Task: estimate the SCAN0 result for rhombohedral Hg$_3$CdSn$_4$Se$_8$ in R3m, #160 (remark: doubtful: it includes the strain energy of another functional's geometry).
Answer: energy of mixing from SnHgSe2 and SnCdSe2 in the R3m structure 0.716 meV/atom

Q: What does DFT (PBEsol) give for hexagonal Ga$_2$Pt$_4$HfY in P$\bar{6}$m2, #187?
A: The lowest optical phonon at the zone centre (negative if imaginary) is 61.85 cm⁻¹.

Task: estimate the HSE06 hybrid DFT result for Zn at the In position in hexagonal InSc$_4$C$_2$S in P$\bar{6}$m2, #187 (1 in 4).
Answer: density of states within about 0.4 eV of the Fermi level 0.209 states/eV per atom

Q: What does mBEEF give for the neutral Te vacancy in a sheet of AlGeTe$_3$ (40-atom cell, from the pure elements) (remark: doubtful: it includes the strain energy of another functional's geometry)?
A: The defect formation energy is 0.89 eV.

Q: What does DFT-LDA give for Ru at the Fe position in tetragonal FeNbY$_2$Si$_2$ in P$\bar{4}$m2, #115 (1 in 4) (remark: doubtful: it includes the strain energy of another functional's geometry)?
A: The substitution energy is -0.72 eV.

Q: What does LDA+U give for Mn at the Li position in cubic dilithium oxide (Li$_2$O) in Fm$\bar{3}$m, #225 (1 in 32)?
A: The largest spin moment on one atom is 4.145 μB.

Q: What does vdW-DF2 give for Si at the Sb position in tetragonal Hf$_2$Sb in I4/mmm, #139 (1 in 16)?
A: The density of states within about 0.4 eV of the Fermi level is 0.706 states/eV per atom.

Q: What does r2SCAN+rVV10 give for the neutral Sn vacancy (site 2 of 2) in a sheet of Sn$_3$NbS$_8$ (36-atom cell)?
A: The work function is 6.64 eV.